## iron oxide (Fe₅O₈) in C2/m
MACE-MPA-0 (machine-learned potential) results
Hill shear modulus: 49.26 GPa
VRH-averaged elastic modulus E: 133.1 GPa
Poisson's ratio from the Hill-averaged bulk and shear moduli: 0.351
polycrystalline longitudinal sound velocity: 6.777 km/s
polycrystalline shear wave velocity: 3.244 km/s
elastic-constant Debye temperature TD: 486.7 K

## BaSr3In2Ga2O10 in P1
MACE-MPA-0 (machine-learned potential) results
Hill shear modulus: 45.88 GPa
VRH-averaged elastic modulus E: 118.4 GPa
max. Γ phonon freq. (computed cell): 652.7 cm⁻¹
ΔE_mix vs. Ima2 Ba₂InGaO₅ and Ima2 Sr₂InGaO₅: 2.000 meV per atom
Poisson's ratio from the Hill-averaged bulk and shear moduli: 0.290
polycrystalline longitudinal sound velocity: 5.295 km/s

## TaTiW₂Mo₂ intermetallic in I4/mmm
EAM (force field) results
Hill shear modulus: 103.8 GPa
VRH-averaged elastic modulus E: 271.2 GPa
max. Γ phonon freq. (computed cell): 284.8 cm⁻¹
ΔE_mix vs. P4/mmm TaW₃Mo₂ and P4/mmm TaTi₃Mo₂: 68.14 meV per atom
Poisson's ratio from the Hill-averaged bulk and shear moduli: 0.306
polycrystalline longitudinal sound velocity: 5.284 km/s

## Fe₇Co₅Pd₂ intermetallic in P4/mmm
SevenNet-0 (machine-learned potential) results
Hill shear modulus: 39.73 GPa
VRH-averaged elastic modulus E: 107.1 GPa
elastic tensor component C11: 168.2 GPa
elastic tensor component C12: 61.51 GPa
elastic tensor component C13: 115.5 GPa
elastic tensor component C33: 149.9 GPa

## Sr2B4SnPbS12 in P-1
SevenNet-l3i5+D3(BJ) (machine-learned potential) results
Hill shear modulus: 12.49 GPa
VRH-averaged elastic modulus E: 33.36 GPa
max. Γ phonon freq. (computed cell): 914.8 cm⁻¹
ΔE_mix vs. R3̄ SrB₂PbS₆ and R3̄ SrB₂SnS₆: -5.309 meV per atom
Poisson's ratio from the Hill-averaged bulk and shear moduli: 0.336
polycrystalline longitudinal sound velocity: 3.828 km/s

## scandium silver tin sulfide (ScAgSnS₃) in Cmcm
MACE-MPA-0 (machine-learned potential) results
Hill shear modulus: 15.30 GPa
VRH-averaged elastic modulus E: 39.93 GPa
Poisson's ratio from the Hill-averaged bulk and shear moduli: 0.305
polycrystalline longitudinal sound velocity: 3.523 km/s
polycrystalline shear wave velocity: 1.866 km/s
elastic-constant Debye temperature TD: 217.8 K

## Al5PSb4 in Imm2
PET-MAD-S 1.6 (machine-learned potential) results
Hill shear modulus: 30.86 GPa
VRH-averaged elastic modulus E: 77.99 GPa
max. Γ phonon freq. (computed cell): 400.8 cm⁻¹
Poisson's ratio from the Hill-averaged bulk and shear moduli: 0.264
Vickers hardness HV from an empirical formula: 4.660 GPa
polycrystalline longitudinal sound velocity: 4.935 km/s

## lead cadmium sulfide (PbCd₃S₄) in Cm
DFT-PBEsol results
Hill shear modulus: 12.39 GPa
VRH-averaged elastic modulus E: 33.50 GPa
Poisson's ratio from the Hill-averaged bulk and shear moduli: 0.352
polycrystalline longitudinal sound velocity: 3.128 km/s
polycrystalline shear wave velocity: 1.494 km/s

## KAsSeO₆ in P312
DFT-PBEsol results
Hill shear modulus: 36.51 GPa
VRH-averaged elastic modulus E: 92.95 GPa
elastic tensor component C11: 218.7 GPa
elastic tensor component C12: 86.57 GPa
elastic tensor component C13: 19.88 GPa

## niobium vanadium oxide (Nb₃VO₈) in C2/m
SevenNet-0 (machine-learned potential) results
Hill shear modulus: 22.37 GPa
VRH-averaged elastic modulus E: 59.74 GPa
max. Γ phonon freq. (computed cell): 792.9 cm⁻¹
Poisson's ratio from the Hill-averaged bulk and shear moduli: 0.335
polycrystalline longitudinal sound velocity: 4.560 km/s
polycrystalline shear wave velocity: 2.271 km/s

## Zn₅S₂SeTe₂ in I4̄m2
Stillinger-Weber (force field) results
Hill shear modulus: 33.15 GPa
VRH-averaged elastic modulus E: 88.12 GPa
elastic tensor component C11: 153.8 GPa
elastic tensor component C12: 56.78 GPa
elastic tensor component C13: 65.49 GPa
elastic tensor component C33: 102.5 GPa

## iron tantalum sulfide (FeTa₂S₆) in Cm
rVV10 results
Hill shear modulus: 26.42 GPa
VRH-averaged elastic modulus E: 67.80 GPa
Poisson's ratio from the Hill-averaged bulk and shear moduli: 0.283

## Ru4Bi7Pb in Cm
PET-MAD-S 1.6 (machine-learned potential) results
Hill shear modulus: 56.94 GPa
VRH-averaged elastic modulus E: 142.8 GPa
max. Γ phonon freq. (computed cell): 209.2 cm⁻¹
Poisson's ratio from the Hill-averaged bulk and shear moduli: 0.254
polycrystalline longitudinal sound velocity: 3.801 km/s
polycrystalline shear wave velocity: 2.183 km/s

## Sr₅N₂Se₂ in C2/m
PET-MAD-S 1.6 (machine-learned potential) results
Hill shear modulus: 24.90 GPa
VRH-averaged elastic modulus E: 63.43 GPa
max. Γ phonon freq. (computed cell): 363.9 cm⁻¹
Poisson's ratio from the Hill-averaged bulk and shear moduli: 0.273
polycrystalline longitudinal sound velocity: 4.284 km/s
polycrystalline shear wave velocity: 2.393 km/s

## zirconium platinum selenide (ZrPtSe₄) in C2/m
rVV10 results
Hill shear modulus: 13.76 GPa
VRH-averaged elastic modulus E: 36.42 GPa
Poisson's ratio from the Hill-averaged bulk and shear moduli: 0.324

## Ba4CuAu2Zn in Cm
PET-OMAD-S (machine-learned potential) results
Hill shear modulus: 10.93 GPa
VRH-averaged elastic modulus E: 28.66 GPa
max. Γ phonon freq. (computed cell): 143.4 cm⁻¹
Poisson's ratio from the Hill-averaged bulk and shear moduli: 0.311
polycrystalline longitudinal sound velocity: 2.395 km/s
polycrystalline shear wave velocity: 1.253 km/s

## Ti₂Co₃Al intermetallic in Cmmm
PET-OMat-S (machine-learned potential) results
Hill shear modulus: 78.66 GPa
VRH-averaged elastic modulus E: 203.2 GPa
Poisson's ratio from the Hill-averaged bulk and shear moduli: 0.292
polycrystalline longitudinal sound velocity: 6.414 km/s
polycrystalline shear wave velocity: 3.477 km/s
elastic-constant Debye temperature TD: 494.6 K

## scandium zinc nitride (Sc₂ZnN) in Cmcm
PET-MAD-S 1.6 (machine-learned potential) results
Hill shear modulus: 69.05 GPa
VRH-averaged elastic modulus E: 169.4 GPa
Poisson's ratio from the Hill-averaged bulk and shear moduli: 0.226
polycrystalline longitudinal sound velocity: 6.459 km/s
polycrystalline shear wave velocity: 3.842 km/s
elastic-constant Debye temperature TD: 513.2 K

## YAgIn5 in P4/mmm
PET-OMAD-S (machine-learned potential) results
Hill shear modulus: 15.57 GPa
VRH-averaged elastic modulus E: 42.85 GPa
elastic tensor component C11: 80.08 GPa
elastic tensor component C12: 36.50 GPa
elastic tensor component C13: 52.90 GPa
elastic tensor component C33: 78.53 GPa

## ordered Hg₀.₂₅Zn₀.₇₅S in Amm2
Stillinger-Weber (force field) results
Hill shear modulus: 30.06 GPa
VRH-averaged elastic modulus E: 81.10 GPa
Poisson's ratio from the Hill-averaged bulk and shear moduli: 0.349
polycrystalline longitudinal sound velocity: 5.020 km/s
polycrystalline shear wave velocity: 2.417 km/s
elastic-constant Debye temperature TD: 292.4 K

## lead magnesium selenide (Pb₄MgSe₅) in I4
PET-MAD-S 1.6 (machine-learned potential) results
Hill shear modulus: 22.66 GPa
VRH-averaged elastic modulus E: 58.01 GPa
elastic tensor component C11: 98.03 GPa
elastic tensor component C12: 25.76 GPa
elastic tensor component C13: 15.50 GPa
elastic tensor component C33: 88.11 GPa

## Pt₂Pd₇ intermetallic in P3̄1m
EAM (force field) results
Hill shear modulus: 59.54 GPa
VRH-averaged elastic modulus E: 163.5 GPa
elastic tensor component C11: 315.9 GPa
elastic tensor component C12: 179.4 GPa
elastic tensor component C13: 157.9 GPa
elastic tensor component C33: 311.8 GPa

## Sn3SSe5 in P31m
PET-MAD-S 1.6+D3(BJ) (machine-learned potential) results
Hill shear modulus: 19.77 GPa
VRH-averaged elastic modulus E: 50.38 GPa
elastic tensor component C11: 109.0 GPa
elastic tensor component C12: 39.74 GPa
elastic tensor component C13: 14.59 GPa
elastic tensor component C33: 36.64 GPa

## Pd₃Au₄ intermetallic in Immm
MACE-MPA-0 (machine-learned potential) results
Hill shear modulus: 37.83 GPa
VRH-averaged elastic modulus E: 104.2 GPa
Poisson's ratio from the Hill-averaged bulk and shear moduli: 0.378
polycrystalline longitudinal sound velocity: 3.518 km/s
polycrystalline shear wave velocity: 1.559 km/s
elastic-constant Debye temperature TD: 204.2 K